First-principles data

ωB97X-D3(BJ) run on gas-phase reaction MoOF4 + Si(OH)(CH3)(OSiH3)2 → MoO(OSi(CH3)(OSiH3)2)F3 + HF, second reactant: a molecular model of a silanol beside a methyl; surface modeled: a low-k organosilicate finished: reacting Mo-F bond length in reactant 1 = 1.84 Å, MBO of the reacting Mo–F bond in reactant 1 = 0.90, Hirshfeld charge of Mo in the first reactant = 1.13 e, separation between the H and O atoms of the second reactant's reacting bond = 0.96 Å, MBO(H–O) for the reacting bond in the second reactant = 0.93
ωB97X-D3(BJ) run on silyl-transfer reaction MoF₆ + SiH₄ → Mo(SiH₃)F₅ + HF in the gas phase finished: reacting Mo-F bond length in reactant 1 = 1.82 Å, MBO of the reacting Mo–F bond in reactant 1 = 0.97, Hirshfeld charge of Mo in the first reactant = 1.15 e, separation between the H and Si atoms of the second reactant's reacting bond = 1.48 Å, MBO(H–Si) for the reacting bond in the second reactant = 0.96